potassium lead tin chloride K2PbSnCl6 (R3, no. 146) | HLE17 | theoretical band gap 3.8 eV
ordered Cd0.5Hg0.5BeTe2 (P3m1, no. 156) | GW (G0W0@r2SCAN) | theoretical band gap 1.5 eV
Mg4GeSe5 (I4/m, no. 87), +0.5% biaxial strain in the (001) plane | DFT-PBEsol | theoretical band gap 1.0 eV
MgLiCuSnS4 (I-4, no. 82), +3% biaxial strain in the (001) plane, other dimensions held | RS-DDH+SOC | theoretical band gap 2.3 eV
ordered Sc0.5In0.25Al0.25N (P3m1, no. 156) | DFT (LDA) | theoretical band gap 1.8 eV
rubidium scandium telluride RbScTe2 (P6_3/mmc, no. 194) | EV93 | theoretical band gap 1.1 eV
magnesium calcium oxide Mg3CaO4 (Pmmm, no. 47) | DD-r2SCANH | theoretical band gap 7.3 eV
titanium nickel germanide TiNiGe (Pnma, no. 62), +1.5% biaxial strain in the (001) plane, other dimensions held | rev-vdW-DF2 | theoretical band gap 0.0 eV
BaIr2Si2 (I4/mmm) | WC | theoretical band gap 0.0 eV
barium aluminum telluride BaAl2Te4 (Cccm, no. 66) | DFT (LDA) | theoretical band gap 1.5 eV
Pd2Ga2Ge (P-3m1) | DFT-r2SCAN | theoretical band gap 0.0 eV
Na2Cu2HfTe4 (C2/m) | DFT-r2SCAN | theoretical band gap 0.0 eV